Simulation summary

LDA run on Re1 Se8 W3 (No. 187), pressure: 4.5 GPa (remark: doubtful: the average over energy may be far from the value at the Fermi level itself, and can even change the other way) finished: electronic density of states near the Fermi level (within about 0.4 eV) = 0.233 states/eV per atom
PBE run on Fe1 Pd1 (No. 166), without spin polarization finished: electronic density of states near the Fermi level (within about 0.4 eV) = 2.169 states/eV per atom, E − EFM (reference started ferromagnetic) = 742.0 meV per Fe atom
r2SCAN run on Pt1 Ru5 (No. 59), (001) plane strained biaxially by +0.75% finished: electronic density of states near the Fermi level (within about 0.4 eV) = 0.939 states/eV per atom, strain energy = 2.922 meV per atom, mean biaxial stress (tension positive) = 4.720 GPa
r2SCAN run on C2 Si1 Ta1 (No. 156), ordering with P3m1 symmetry, 38% of pairs unlike finished: electronic density of states near the Fermi level (within about 0.4 eV) = 0.288 states/eV per atom
PBE+D3(BJ) run on Hf3TiSe8 (C2/m), +1.5% shear strain between [100] and [010] finished: electronic density of states near the Fermi level (within about 0.4 eV) = 0.183 states/eV per atom, strain energy = 0.223 meV per atom, τ_shear = 0.232 GPa
PBEsol run on C7 Nb3 Ta4 (No. 160), (0001) plane strained biaxially by -2% finished: electronic density of states near the Fermi level (within about 0.4 eV) = 0.321 states/eV per atom, strain energy = 18.50 meV per atom, mean biaxial stress (tension positive) = -13.73 GPa
r2SCAN+rVV10 run on B3 Ga3 N5 P1 (No. 156) (remark: doubtful) finished: electronic density of states near the Fermi level (within about 0.4 eV) = 0.116 states/eV per atom
WC run on NbW3Ge2Si6 (Cm) finished: electronic density of states near the Fermi level (within about 0.4 eV) = 0.246 states/eV per atom
r2SCAN run on NbRu2IrO8 (Imm2), at 10 GPa finished: electronic density of states near the Fermi level (within about 0.4 eV) = 0.440 states/eV per atom
r2SCAN run on SbBN2 (Amm2) finished: electronic density of states near the Fermi level (within about 0.4 eV) = 0.363 states/eV per atom
PBEsol run on Al5 Cu1 Ir1 (No. 187) finished: electronic density of states near the Fermi level (within about 0.4 eV) = 0.405 states/eV per atom
LDA run on Ge2 Sc2 Te5 (No. 156) finished: electronic density of states near the Fermi level (within about 0.4 eV) = 0.208 states/eV per atom
WC run on CoWP (Pnma) finished: electronic density of states near the Fermi level (within about 0.4 eV) = 0.606 states/eV per atom
rev-vdW-DF2 run on Mo3 Nb1 S7 Se1 (No. 156), (0001) plane strained biaxially by +1% (remark: doubtful) finished: electronic density of states near the Fermi level (within about 0.4 eV) = 0.192 states/eV per atom
PBEsol run on cubic CoSe2 (No. 205), uniaxially strained by -1% along [111] finished: electronic density of states near the Fermi level (within about 0.4 eV) = 0.718 states/eV per atom, strain energy = 0.891 meV per atom, uniaxial tensile stress (negative in compression) = -1.798 GPa
PBE run on ordered Ba0.5Sr0.5Pt5 (No. 191), (0001) plane strained biaxially by -1% finished: electronic density of states near the Fermi level (within about 0.4 eV) = 0.728 states/eV per atom, strain energy = 2.978 meV per atom, mean biaxial stress (tension positive) = -2.421 GPa
rSCAN run on Au1 In1 O1 (No. 67) finished: electronic density of states near the Fermi level (within about 0.4 eV) = 0.113 states/eV per atom
PBE run on LiTlTaP3 (Ama2) finished: electronic density of states near the Fermi level (within about 0.4 eV) = 0.301 states/eV per atom
r2SCAN run on Nb3MoS8 (Cm), +2.4% biaxial strain in the (100) plane finished: electronic density of states near the Fermi level (within about 0.4 eV) = 0.493 states/eV per atom
LDA run on TiMn2 (P63/mmc), -0.75% biaxial strain in the (0001) plane finished: electronic density of states near the Fermi level (within about 0.4 eV) = 1.319 states/eV per atom, strain energy = 1.234 meV per atom, mean biaxial stress (tension positive) = -2.879 GPa
revPBE run on Cu3ZnF8 (Cmmm) finished: electronic density of states near the Fermi level (within about 0.4 eV) = 0.422 states/eV per atom, degree of spin polarisation around EF = -93.41 %, maximum local spin moment = 0.751 μB
LDA run on FeNiO2 (C2/m), +1% uniaxial strain along [010] (remark: doubtful: the average over energy may be far from the value at the Fermi level itself, and can even change the other way) finished: electronic density of states near the Fermi level (within about 0.4 eV) = 0.815 states/eV per atom
rSCAN run on As1 Ni1 Se1 (No. 198) finished: electronic density of states near the Fermi level (within about 0.4 eV) = 0.474 states/eV per atom
optB86b-vdW run on Al5 Cu1 (No. 164), uniaxially strained by -1.5% along [0001] finished: electronic density of states near the Fermi level (within about 0.4 eV) = 0.364 states/eV per atom, uniaxial tensile stress (negative in compression) = -1.666 GPa